HfCl4 adsorbed on Ge(100)-(2×1), with one H on each dimer atom, coverage 0.78 per nm², intact
functional: RPA@PBEsol//r2SCAN+rVV10
remark: not checked against measurements
E_slab+ads − E_slab − E_ads,free: -0.50 eV